r2SCAN-D4//ωB97X-D3(BJ) gives the gas-phase dissociative ionization e⁻ + AsH(NEtMe)2 → AsH(NEtMe)⁺ + NEtMe + 2 e⁻ (remark: not checked against measurements) a 0 K thermochemical limit for the reaction of 8.67 eV.

HSE06 gives interstitial-type O defect near the interface of a monoclinic HfO₂(001) layer on non-crystalline SiO₂ (5.1 Å into the monoclinic HfO2 from interface 2, bonded to 3 Hf + 1 O at charge +2, bonded to 3 Hf at charge -2) (remark: one site in one model; a metastable level; the defect moves or rebonds away from this site; this method missed its lab check; includes rebonding) a mass-weighted displacement ΔQ between charge states 0 and -1 of 6.2 amu^½ Å.

HISS gives the V_O–Al_Si pair in alpha-quartz silica (total spin moment of 0 μB in the +1 charge state and 1 μB in the 0 charge state, with a metastable structure in the 0 charge state) (remark: one charge is never the lowest (negative U); one vibration describes it poorly; such values missed their lab check) a Huang–Rhys S of the final charge state +1 after a vertical transition at the geometry of charge state 0 of 60, an effective vibrational quantum ħΩ at charge +1 along the generalized coordinate Q between charge states +1 and 0 of 27 meV, an effective vibrational quantum ħΩ at charge 0 along the generalized coordinate Q between charge states +1 and 0 of 37 meV and a PL FWHM (0 K, hole capture, initial charge 0) of 0.68 eV.

r²SCAN predicts that Ge on Zr's site next to N on O's site in monoclinic ZrO2 in P21/c (charge +4, at a 3-fold site of O, C1 symmetry, atom: the defect's N, with 2 O, 1 Ge and 1 Zr as neighbours) has a single-atom spring constant k_max along the stiffest direction with all other atoms clamped of 53.0 eV/Å², a middle eigenvalue of the on-site force-constant matrix with all other atoms held fixed of 37.6 eV/Å² and a minimum principal value of the onsite force-constant tensor Φii (all other atoms clamped) of 10.9 eV/Å².

binary-encounter-Bethe (BEB) theory on G0W0 levels//ωB97X-D3(BJ) predicts that gaseous Ru(NMe2)3 (name: tris(dimethylamido)ruthenium) (remark: not checked against measurements) has a maximum of the total ionization cross section σ_ion(E) for electron collisions of 35.0 Å² and a position of the maximum in the electron ionisation cross-section of 72 eV.

r²SCAN predicts that interstitially incorporated Ni in amorphous HfSiO₄ (charge state +1, ground-state site in each structural model, averaged over models) (remark: a learned potential made the glass) has a Bader charge on the Ni atom of 0.76 e and a total spin moment of the cell of 1 μ_B.

r2SCAN+rVV10 gives a single copper atom on the (100) face of silver (remark: this method missed its lab check on metal adatoms) an energy of adsorption from the free atom (negative for stable adsorption) of -3.056 eV.

r²SCAN predicts that fcc Rh Σ11 (113)[11̄0] symmetric tilt grain boundary containing Pt solute (substituted for the most compressed Rh atom, one solute atom per 0.84 nm² of grain boundary) (remark: this method missed its lab check) has a solute binding energy relative to a substitutional site in bulk Rh, negative if bound of 0.01 eV.

RPBE//rev-vdW-DF2 predicts that SiH₂I₂* → SiHI₂* + H* on Ru/Si-terminated CsCl-type RuSi(110) with 7.2 Cl/nm² preadsorbed (slab cell with a surface area of 0.97 nm²) (remark: the layer rearranges into a higher form than its reference, and a lower one may exist; an adsorbed state may be short-lived; the surface itself rearranges; the reactant is unbound in this method, so this means little) has a transition-state energy relative to the adsorbed reactant of 1.44 eV.

PBEsol on r2SCAN geometries predicts that Auᵢ in palladium silicide (Pd₂Si) in P6̄2m (remark: not checked against measurements) has an E_sol(Au) vs. bulk Au of 0.88 eV.

r2SCAN+rVV10//rev-vdW-DF2 gives the elementary step CH₂C* → CHC* + H* on N-covered Ir(111) with 3.9 preadsorbed N atoms per nm² (slab cell with a surface area of 1.03 nm²) (remark: not checked against measurements) a reaction energy relative to isolated adsorbed species, without coadsorbate interactions of 0.78 eV.

HSE06 on r2SCAN geometries predicts that an O atom (bonded to 2 In and 1 Zn; 3.08 Å from the defect) at an O vacancy with one H 3.9 Å away (charge -1; as H on metal; the missing O was bonded to 1 In and 3 Zn; the metals nearest to the vacant site are Zn at 1.5 Å, Zn at 1.7 Å, Zn at 1.8 Å, Zn at 2.6 Å and Zn at 2.9 Å) in In-Zn-O in the amorphous phase (In:Zn at. ratio 1:3) (remark: such values missed their lab check; a learned potential made the glass; metals trap two of the electrons, and in HSE06 such forms are almost never as stable as charge +1) has a ¹⁷O NMR quadrupolar coupling parameter C_Q of 5.12 MHz.

RPBE//rev-vdW-DF2 gives Co(iPr-dad)2 adsorbed on Si-terminated CoSi2(111) precovered with 6.1 Co per nm² (1.49 nm² cell, iPr-dad: 1,4-diisopropyl-1,4-diazabutadiene) (remark: the same calculation in rev-vdW-DF2 missed its lab check on clean surfaces; it binds differently on the clean surface) a change in adsorption energy relative to the clean surface (positive = weaker binding) of -0.21 eV.

r2SCAN+rVV10 predicts that a surface Si atom (bonded to F and 2 Si, and to C of the adsorbate; 1.4 Å below the adsorbate-free surface's top heavy atom; one of 2 alike) beside reacted C2H4 (inserted into a surface Si-Si bond) on fluorine-passivated Si(100)-2×1 surface with a single F on every dimer atom (adsorbed at an areal density of 0.85/nm²) (remark: other products may be lower) has a length of the Si–F bond of 1.62 Å, a smallest bond length d(Si–Si) of 2.35 Å, an upper end of the Si–Si bond-length range of 2.36 Å and a bond length between surface Si and adsorbate C of 1.88 Å.

r2SCAN ΔSCF on r2SCAN+rVV10 geometries gives a C atom (bonded to O and Co; C-O 1.17 Å, C-Co 1.72 Å) of intact adsorbed dicobalt hexacarbonyl tert-butylacetylene on monoclinic HfO₂ (1̄11) surface after fluorination (18.3 × 10¹⁴ F atoms/cm²) (adsorbed at an areal density of 0.76/nm²) (remark: not checked against measurements; the surface is metastable, as it has a lower form; a bond of the surface opens; less sure, as electrons probably drifted into a level that the hole pulls down) a core-level C 1s binding-energy shift (relative to C bonded to O and Co in gaseous CCTBA) of 0.12 eV and a final-state (screening) part of the C 1s shift (relative to C bonded to O and Co in gaseous CCTBA) of -1.27 eV.

r²SCAN predicts that an O atom (neighbours Ga at 1.83 Å (which has 4 O), In at 2.11 Å (5 O), Zn at 2.18 Å (4 O), In at 2.33 Å (6 O); 1.65 Å from the defect) at an O vacancy (charge +2; the missing O was bonded to 1 In, 2 Ga and 1 Zn; nearest metals Zn at 2.2 Å, Ga at 2.3 Å, Ga at 2.4 Å, In at 2.5 Å and Zn at 3.4 Å) in In-Ga-Zn oxide (amorphous, 3:1:2 metal atomic ratio) (remark: such values missed their lab check; a learned potential made the glass) has a ¹⁷O NMR quadrupolar coupling parameter C_Q of 3.53 MHz and an EFG asymmetry parameter η of 0.54.